Calculated properties

Q: What does PBEsol give for the ScVB4(10-13) surface [P6/mmm]?
A: The WF is 4.02 eV.

Q: What does r²SCAN give for the Th5CSb3(11-22) surface [P63/mcm]?
A: The WF is 3.09 eV.

Q: What does PBEsol give for the LiPdSb(0001) surface [P63/mmc]?
A: The WF is 3.56 eV.

Task: estimate the r²SCAN result for the L21 Pd2ZrAl(1 1 1) surface.
Answer: WF 4.59 eV

Task: estimate the r²SCAN result for the LaMg8Al4(3 1 0) surface [I4/mmm].
Answer: WF 3.78 eV

Q: What does r²SCAN give for the Ca2Ni2Cu(0 1 1) surface [Immm] (ISPIN = 1)?
A: The WF is 2.79 eV.

Task: estimate the r²SCAN result for the Sc2Ni3Ir(11-26) surface [R-3m] (ISPIN = 1).
Answer: WF 3.98 eV

Q: What does r²SCAN give for the VFe4(0 0 1) surface [Fmmm]?
A: The WF is 4.85 eV.

Task: estimate the r²SCAN result for the Fe5Co4Ge(11-20) surface [R-3m].
Answer: WF 4.81 eV

Task: estimate the r2SCAN+D4 result for the TaTe5(0 1 0) surface [Cmcm].
Answer: WF 4.14 eV

Q: What does PBEsol give for the Co2NiGe2(1 1 2) surface [Pmma] (ISPIN = 1)?
A: The WF is 4.71 eV.

Task: estimate the r²SCAN result for the (001) surface of TaGe [Pnma].
Answer: WF 4.27 eV